Computed values

Within ωB97M-V without VV10//ωB97X-D3(BJ), gaseous Co(OH) (name: hydroxocobalt) (remark: spin-contaminated) is found to have a permanent dipole moment of 3.33 D. An H atom (neighbours Ga at 1.63 Å (which has 3 O), Zn at 1.92 Å (3 O); nearest O at 2.65 and 2.71 Å) at an O vacancy holding one H (charge 0; as H on metal; the missing O was bonded to 2 Ga and 1 Zn; nearest metals Zn at 1.9 Å, Ga at 2.0 Å, Ga at 2.5 Å, Ga at 2.7 Å and Ga at 3.2 Å) in gallium zinc oxide (amorphous, 2 Ga per 1 Zn) was studied in r2SCAN (remark: not checked against measurements; a learned potential made the glass; this form is never the stable one in HSE06), where its Fermi contact term of the ¹H hyperfine interaction equals 24.3 MHz, its ¹H hyperfine interaction along the principal axis of weakest coupling equals 21.2 MHz, its ¹H HFCC (intermediate-magnitude principal component) equals 23.1 MHz and its A_max(¹H) (hyperfine principal value of largest magnitude) equals 28.5 MHz. Within r2SCAN, monoclinic P21/c HfO2 co-doped with Y (6.25%) and Ta (6.25%) on the cation sublattice (fully relaxed Hf28Y2Ta2O64 supercell, one special quasi-random structure) (remark: not checked against measurements) is found to have a shortest lattice parameter of the pseudocubic cell of 5.124 angstrom, a pseudocubic lattice parameter b_pc, with a_pc ≤ b_pc ≤ c_pc of 5.192 angstrom and a longest pseudocubic lattice parameter of 5.303 angstrom. Within LAK + Boltzmann transport with a constant relaxation time, NbReSi in No. 189 (r2SCAN-relaxed structure) (remark: the same calculation in r2SCAN missed its lab check on Hall coefficients for a constant mean free path; so anisotropic that a polycrystal's value can lie far from the mean) is found to have an ordinary Hall coefficient R_0 at 295 K in a weak field parallel to a (negative for electron-like carriers) of -4.56 ×10⁻¹⁰ m³/C, a low-field ordinary R_H (295 K, H ∥ c) of -9.35 ×10⁻¹⁰ m³/C and an orientation-averaged normal Hall coefficient at 295 K (low field, negative for n-type conduction) of -6.15 ×10⁻¹⁰ m³/C.